Computed values

1. HF-covered tetragonal SrTiO3(001), SrO-terminated, at 9.9 HF per nm², starting from the bare surface, periodic surface cell, 1.21 nm² in area: r²SCAN+rVV10 (remark: a rebuilt layer, which a real surface needn't reach; from a provisional projection) mean F-Sr ICOHP (added F bonded to 2 Sr) -0.94 eV, mean F-Sr bond order ICOBI (added F bonded to 2 Sr) 0.10